Calculated properties

| compound | system | method | remark | ΔE_vac (adsorbate-covered minus adsorbate-free surface) [eV] |
|---|---|---|---|---|
| amorphous SiO2 with 4.1 Si-CH3 per nm² | reacted NF3 (split into CH3F2N (with CH3 from the slab, with no bond to the surface) and F (on Si)), coverage 0.69 per nm² | r²SCAN on r²SCAN+rVV10 geometries | one small patch, and a learned potential made the glass; other products may be lower | 0.02 |
| hydroxylated (0001) surface of α-Al2O3 with a bridging OH density of 15.3 nm⁻² | adsorbed product of the step O-H* + Hf(NEtMe)4 → O-Hf(NEtMe)3* + HNEtMe, coverage 0.73 per nm² | r²SCAN on r²SCAN+rVV10 geometries | the product may have lower forms | 0.67 |
| hydroxylated m-HfO2(-111) with terminal and bridging OH coverages of 2.3 and 2.3 nm⁻² | adsorbed product of the step O-Hf(NMe2)3* + O3 → O-Hf(NMe2)2(NMeCH2-OOOH)* (earlier: Hf(NMe2)4 binds at O-H and loses NMe2 as HNMe2), coverage 0.76 per nm² | r²SCAN on r²SCAN+rVV10 geometries | the product may have lower forms | -0.21 |
| clean Si(100)-p(2×2) surface with asymmetric dimers | adsorbed product of the step SiMe3(NMe2) → SiMe3* + NMe2*, coverage 0.85 per nm² | r²SCAN on r²SCAN+rVV10 geometries | the product may have lower forms | -0.74 |
| pristine β-Si3N4(0001) | reacted SiMe3(NMe2) (split into C4H11NSi (on N and Si), H (on N) and CH3 (on Si)), coverage 0.67 per nm² | r²SCAN on r²SCAN+rVV10 geometries | the surface is metastable, as it has a lower form; other products may be lower | -1.33 |
| hydroxylated wurtzite ZnO(0001) (5.6 bridging OH/nm²) | intact adsorbed EtOH, coverage 0.92 per nm² | r²SCAN on r²SCAN+rVV10 geometries | the slab has an unscreened polarization field; at best metastable, as a reacted form is lower; a bond of the surface opens | 0.88 |